Calculated properties

compound & case & method & remark & result \\
\hline
a stack of α-In2Se3 (fourfold side down), α-In2Se3 (fourfold side down) and α-In2Se3 (fourfold side up) (bottom to top) in AbBcA BaAcB AcBbA stacking & sites lettered from the bottom, anions in capitals & optB86b-vdW & not checked against measurements; rough, as the gap is nearly or fully closed & interlayer binding energy (per interface) 20.36 meV/Å²; electrostatic potential step (vacuum above minus below) -653.3 mV; out-of-plane 2D polarization (positive upward) -5.784 pC/m \\
a 5-layer stack of WSe2 in AbA CaC BcB CaC AbA stacking & sites lettered from the bottom, anions in capitals & r2SCAN+rVV10 & not checked against measurements & interlayer binding energy (per interface) 21.88 meV/Å² \\
4-layer stack of BN in Ab Bc Ab Bc stacking & sites lettered from the bottom, anions in capitals & LDA & not checked against measurements; the LDA lacks long-range dispersion & interlayer binding energy (per interface) 10.31 meV/Å² \\
antiparallel PtSe2-on-HfS2 bilayer along the AbC AcB → AbC BaC sliding path & sites lettered from the bottom, anions in capitals, strained to a common lattice & rev-vdW-DF2 & not checked against measurements; sensitive to the choice of valence shells & interlayer binding energy (in AbC AcB stacking) 18.60 meV/Å²; sliding barrier (out of AbC AcB stacking) 22.33 meV per unit cell; sliding barrier per area (out of AbC AcB stacking) 1.922 meV/Å²; sliding barrier (out of AbC BaC stacking) 6.54 meV per unit cell; peak interlayer shear stress (out of AbC AcB stacking) 382 MPa \\
a 5-layer stack of MoS2 in AbA BcB CbC AcA CbC stacking & sites lettered from the bottom, anions in capitals & r2SCAN+rVV10 & not checked against measurements & interlayer binding energy (per interface) 22.19 meV/Å²; electrostatic potential step (vacuum above minus below) -54.6 mV; out-of-plane 2D polarization (positive upward) -0.483 pC/m \\
a bilayer of α-In2Se3-type Ga2Se3 (fourfold side up) on α-In2Se3-type Ga2Se3 (fourfold side down) sliding from AbBcA BcAaB to AbBcA CaBbC stacking & sites lettered from the bottom, anions in capitals & optB86b-vdW & not checked against measurements; sensitive to the choice of valence shells & interlayer binding energy (in AbBcA BcAaB stacking) 21.01 meV/Å²; peak interlayer shear stress (out of AbBcA BcAaB stacking) 424 MPa \\
5-layer-thick WS2 film stacked AbA-CaC-AcA-CaC-AbA & sites lettered from the bottom, anions in capitals & LDA & not checked against measurements; the LDA lacks long-range dispersion & interlayer binding energy (per interface) 12.37 meV/Å² \\
stack of MoSe2, WSe2 and WSe2 (bottom to top) in AbA BaB CbC stacking & sites lettered from the bottom, anions in capitals, strained to a common lattice & LDA & not checked against measurements; the LDA lacks long-range dispersion & interlayer binding energy (per interface) 13.00 meV/Å² \\
a 3-layer stack of MoSe2 in AbA CaC AcA stacking & sites lettered from the bottom, anions in capitals & LDA & not checked against measurements; the LDA lacks long-range dispersion & interlayer binding energy (per interface) 13.30 meV/Å² \\